First-principles data

r2SCAN+rVV10 gives the reaction Br(g) → Br(surface) on clean (2×2) adatom-reconstructed Si(111) surface, with rest atoms, after uptake of 10.4 Br atoms/nm² (simulation cell with a 1.53 nm² cross-section parallel to the surface) (remark: this method missed its lab check on metals; a rebuilt layer, which a real surface needn't reach) a coverage-averaged reaction energy, 0 → this coverage of -3.22 eV.
r2SCAN on r2SCAN+rVV10 geometries gives an O atom (bonded to O, and to Si of the surface; O-O 1.51 Å, O-surface Si 1.66 Å) of intact adsorbed O2 on Si0.5Ge0.5(100)-(2×1), with one Cl on each dimer atom (coverage 0.82 per nm²) (remark: one random arrangement of the alloy; at best metastable, as a reacted form is lower; a bond of the surface opens; less sure, as electrons probably drifted into a level that the hole pulls down) a Bader charge on O in the core-hole state, including the charge of the hole of -0.59 e and a Bader electrons gained by the adsorbate upon core-hole creation (overestimates the charge transfer) of 0.66.
r2SCAN+rVV10 predicts that a surface Hf atom (bonded to 6 O, and to N of the adsorbate; 0.8 Å below the adsorbate-free surface's top heavy atom; one of 2 alike) beside intact adsorbed Zr(NMe2)4 on bare, unpassivated (-111) surface of the monoclinic polymorph of HfO₂ (surface coverage 0.76 nm⁻²) has a minimum Hf–O bond length of 2.06 angstrom, a longest Hf–O bond of 2.35 angstrom and a hafnium–nitrogen bond distance to the adsorbate of 2.28 angstrom.
LAK with a full core hole on r2SCAN geometries gives an O atom (neighbours In at 2.08 Å (which has 3 O), In at 2.12 Å (5 O), In at 2.26 Å (5 O), In at 2.52 Å (6 O); 2.87 Å from the defect) at an O vacancy (charge 0; the missing O was bonded to 4 In; nearest metals In at 1.4 Å, In at 2.1 Å, In at 2.2 Å, In at 2.5 Å and In at 3.8 Å) in non-crystalline In–Ga–Zn oxide with [In]:[Ga]:[Zn] = 10:1:1 (1 eV broadening applied, energy calibrant: measured ZnO peak) (remark: such values missed their lab check; a learned potential made the glass; it may ionize in a larger cell) an O K-edge onset energy (σ = 0.25 Mb) of 531.24 eV, a center of gravity of the O K-edge absorption from 528 to 548 eV of 537.96 eV, an E_peak (O K-edge XAS, peak 1 of 3) of 532.8 eV, an E_peak (O K-edge XAS, 2nd of 3 peaks) of 535.8 eV and a position of the 3rd of 3 oxygen K-edge X-ray absorption peaks of 538.8 eV.
ωB97M-V//ωB97X-D3(BJ) predicts that the gas-phase dissociation Co(CO)2(NO)(SMe2)⁺ → Co(CO)(NO)(SMe2)⁺ + CO (remark: not checked against measurements; far from the other functionals; spin-contaminated) has an E_diss at 0 K of 0.87 eV.
r2SCAN predicts that a Tc substitutional on Ti in tetragonal strontium titanate (total spin moment of 3 μB in the 0 charge state and 2 μB in the -1 charge state) (remark: one charge would lose its carrier to a band; depends on the cell's size; may include a distortion of the host itself) has a generalised configuration coordinate offset ΔQ between the 0 and -1 charge states of 1.90 amu^½ Å and a largest atomic displacement between the 0 and -1 charge states of 0.07 angstrom.
DD-PBE0 on HSE06 geometries gives a Zn substitutional on Y in cubic yttrium oxide (space group Ia-3) (charge -2, spin 1/2, on the Y site with 6 O at a mean 2.28 Å, about C1 symmetry, nucleus: O with 4 Y at 2.22 to 2.29 Å, 3.67 Å from the atom with the most spin) (remark: this charge is never the stable one) an isotropic part of the ¹⁷O hyperfine tensor of -17.2 MHz, an anisotropic ¹⁷O hyperfine coupling constant b (A∥ = a + 2b) of -3.89 MHz, a ¹⁷O NQCC of -0.90 MHz and a net spin within the atom's Voronoi cell of 0.057 electrons.
r2SCAN+rVV10//rev-vdW-DF2 predicts that the elementary step *Hf(NH)F₂ → *Hf(HF)NF on the Hf/N-terminated (100) surface of HfN (remark: this method puts whole depositions too far uphill) has a ΔE_rxn (species adsorbed separately) of 2.67 eV.
r2SCAN+rVV10 predicts that the etch step *Zr + *OH + HI(g) → *Zr-I + H2O(g) (HI turning OH into H2O) on hydroxylated monoclinic ZrO2(001), with 7.5 bridging OH per nm² (1.07 nm² cell) has a Zr–I distance of the newly created bond at the product geometry of 3.02 angstrom.
r2SCAN+rVV10//rev-vdW-DF2 gives Al(iPr-amd)(CH₃)₂* → Al(CH₃)₂* + iPr-amd* over Al-terminated Ni₂Al₃(10-11) (iPr-amd: N,N'-diisopropylacetamidinate) (remark: this method puts whole depositions too far uphill) a ΔE_rxn (species adsorbed separately) of -0.35 eV.
r2SCAN ΔSCF on r2SCAN+rVV10 geometries predicts that a surface N atom (bonded to H and 2 Si, and to B of the adsorbate; 0.8 Å below the adsorbate-free surface's top heavy atom) beside intact adsorbed BCl3 on amorphous Si3N4 with 4.3 F and 4.3 NH per nm² (coverage 0.86 per nm²) (remark: its lab check passed, but had no case like this; one small patch, and a learned potential made the glass; the surface is metastable, as it has a lower form) has a binding energy Eb of the nitrogen 1s level with respect to the vacuum level of the surface without adsorbates (calibrated to one measured line) of 404.22 eV, a ΔEB(N 1s) relative to the substrate line of 1.40 eV, a N 1s initial-state shift vs. the substrate line of 1.15 eV and a core-hole screening contribution to the N 1s BE shift relative to the substrate signal of 0.25 eV.
DD-r2SCAN gives a Cu substitutional on Ge in argutite (germanium dioxide) (total spin moment of 3 μB in the 0 charge state and 2 μB in the -1 charge state) (remark: such barriers missed their lab check, and real ones can be far lower) a classical thermal barrier for electron capture from the 1D configuration-coordinate model, starting charge state 0 of 1.96 eV.